First-principles data

| formula | space group | case | functional | surface energy [J/m2] |
|---|---|---|---|---|
| MgYSi | P6$_3$/mmc, #194 | (0001) slab | r2SCAN | 1.07 |